{"compound": "freestanding (001)-oriented tetragonal ZrO₂ (P42/nmc) thin film with a thickness of 4 cation layers", "system": "reference cell for hkl: 3.6 × 3.6 × 5.2 Å, adsorbate loading per face: 2 H₂O per 26 Å²", "method": "r2SCAN+rVV10", "remark": "not checked against measurements; the film left that phase as it relaxed, and what it became depends on the search", "surface excess energy per unit area relative to the parent crystal and gaseous H₂O at 0 K, averaged over both sides [J/m²]": -0.186, "E_rel w.r.t. monoclinic P21/c bulk and H₂O(g) at 0 K [meV per cation]": -14.0}
{"compound": "LaInO₃ crystallized in a perovskite lattice", "system": "stress-free Pnma crystal, a ≤ b ≤ c along the pseudocubic cell edges", "method": "GGA-PBEsol", "remark": "the same calculation in r2SCAN+rVV10 missed its lab check", "frequency of the soft mode polarized along a [cm-1]": 103, "soft phonon frequency for polarization along b [cm-1]": 136, "soft-mode frequency (E ∥ c) [cm-1]": 136, "Δε_soft/ε_ion along a": 0.39, "soft-mode fraction of the ionic dielectric constant along b": 0.21, "soft-mode dielectric strength normalised to the sum over all polar phonons (E ∥ c)": 0.21}
{"compound": "BaNi₂Al₉", "space_group": "P6/mmm, No. 191", "system": "r2SCAN-optimized geometry", "method": "HSE", "specific Sharvin conductance, (0001) plane [×10¹⁵ S/m²]": 0.414, "specific Sharvin conductance, (101̄0) plane [×10¹⁵ S/m²]": 0.358, "specific Sharvin conductance, (112̄0) plane [×10¹⁵ S/m²]": 0.358, "specific Sharvin conductance, (101̄1) plane [×10¹⁵ S/m²]": 0.405}
{"compound": "surface-bound SiN on aluminum-terminated θ-CuAl₂(001)", "method": "rev-vdW-DF2", "shortest interfacial N–Al bond, adsorbate N to surface Al [angstrom]": 1.88, "shortest interfacial N–Cu bond, adsorbate N to surface Cu [angstrom]": 2.15, "shortest interfacial Si–Al bond, adsorbate Si to surface Al [angstrom]": 2.47, "shortest interfacial Si–Cu bond, adsorbate Si to surface Cu [angstrom]": 2.50, "N–Si bond length in the adsorbate [angstrom]": 1.78}
{"compound": "CpH adsorbed on Si-terminated TaSi2(10-12)", "method": "rev-vdW-DF2", "remark": "this method missed its lab check", "chemisorption or physisorption energy (negative if bound) [eV]": -1.30, "E_f (vs. CH₄(g), H₂(g)) [eV]": 4.70}
{"compound": "the gas-phase dissociative electron attachment e⁻ + RhCp(CO)(PH3) → Rh(CO)(PH3)⁻ + Cp", "method": "PBE0-D3(BJ)//ωB97X-D3(BJ)", "remark": "not checked against measurements", "0 K thermochemical threshold energy [eV]": 2.19}
{"compound": "ordered Hf₀.₅Zr₀.₅O₂", "space_group": "Pc, No. 7", "system": "Ga_Hf center, net spin moment: 1 μB for charge -2, 0 μB for charge -3", "method": "DD-r2SCAN", "remark": "one charge is never the lowest (negative U); the same atoms are lower as another defect", "configuration-coordinate difference ΔQ between the q = -2 and q = -3 equilibrium geometries [amu^½ Å]": 4.96, "largest atom displacement on changing charge state, -2/-3 [angstrom]": 0.40}
{"compound": "aqueous conversion of [Cu(C2H3N3)(OH)] (linear, singlet, ligand bound by 1 ring N, protonated at ring N) to [Cu(C2H2N3)(H2O)2] (T-shaped, singlet, ligand bound by 1 ring N)", "system": "balanced by liquid water; ligand, in any protonation state: 1,2,4-triazole", "method": "ωB97M-V/SMD//B3LYP-D4 with 12 explicit outer waters and a learned potential's vibrations", "remark": "not checked against measurements; unsure by about 10 kJ/mol", "standard Gibbs energy change at 25 °C [kJ/mol]": 2.0}
{"compound": "IrCl(CO)₃_ads + SiH₃_ads → Ir(CO)₃_ads + SiH₃Cl_ads over IrSi(011) with Si termination (cell axes b < a < c)", "method": "RPBE//rev-vdW-DF2", "remark": "only an estimate, as no saddle converged; further bonds break past the saddle", "ETS − EIS, with the reactants adsorbed separately as the initial state [eV]": 1.04}
{"compound": "amorphous TiO₂ surface bearing 4.1 OH groups per nm²", "system": "reaction [C5H7O2]* + HfCl4 → Cl* + [C5H7O2]HfCl3* at a full inhibitor layer of acetylacetone (enol) (bound by Hacac + OH* → C5H7O2* + H2O; 2.0 per nm²), cell footprint 1.46 nm²", "method": "r2SCAN+rVV10", "remark": "one patch of a glass that a learned potential made", "length of the reacting Hf–O bond in the transition-state structure [angstrom]": 2.21, "length of the reacting Cl–Ti bond in the transition-state structure [angstrom]": 2.60, "length of the reacting Hf–Cl bond in the transition-state structure [angstrom]": 3.25}
{"compound": "am-In₂O₃", "system": "O atom (bonded to 4 In at 2.17 to 2.27 Å), pristine structure from quench run 1", "method": "LAK on r2SCAN geometries", "remark": "such values missed their lab check; a learned potential made the glass", "¹⁷O quadrupole coupling C_Q (eQV_zz/h) [MHz]": 3.69}
{"compound": "formation of the I⁺ fragment ion from gaseous SiBrI⁺ by neutral loss of SiBr", "method": "ωB97M-V//ωB97X-D3(BJ)", "remark": "not checked against measurements", "D(0 K) [eV]": 4.21}
{"compound": "a-Ga-Zn-O (cation ratio Ga:Zn = 1:5)", "system": "O atom (bonded to 4 Zn; 2.77 Å from the defect) at interstitial H (charge -1; as H on metal; nearest metals Zn at 1.6 Å, Zn at 1.7 Å, Zn at 3.2 Å, Zn at 3.2 Å and Zn at 3.2 Å)", "method": "LAK on r2SCAN geometries", "remark": "such values missed their lab check; a learned potential made the glass; usually not the lowest form at this charge", "¹⁷O quadrupole coupling C_Q (eQV_zz/h) [MHz]": 1.72}
{"compound": "aniline adsorbed on β-Si3N4(0001) with 6.0 OH and 6.0 NH per nm²", "system": "coverage 0.67 × 10¹⁴ cm⁻², molecular state", "method": "RPA@PBEsol//r2SCAN+rVV10", "remark": "not checked against measurements; the surface is metastable, as it has a lower form", "E_slab+ads − E_slab − E_ads,free [eV]": -0.61}
{"compound": "elementary step CH₃CH* + O* → CH₃C* + OH* on Mo(321)", "method": "harmonic transition-state theory on RPBE//rev-vdW-DF2", "log10 of the forward rate constant in site⁻¹ s⁻¹ at 200 °C and unit coverages": 2.4, "log10 of the forward rate constant in site⁻¹ s⁻¹ at 300 °C and unit coverages": 4.3, "log10 of the forward rate constant in site⁻¹ s⁻¹ at 400 °C and unit coverages": 5.5, "log10 of the reverse reaction rate per site in s⁻¹ at unit coverages and 300 °C": 3.8}
{"compound": "C₂H₆ on the mixed aluminum/rhodium-terminated RhAl (110) surface", "method": "rev-vdW-DF2", "remark": "this method missed its lab check on binding energies", "harmonic ΔG_ads at 200 °C, 10 Pa [eV]": 0.72, "harmonic ΔG_ads at 300 °C, 10 Pa [eV]": 0.91, "harmonic ΔG_ads at 400 °C, 10 Pa [eV]": 1.10}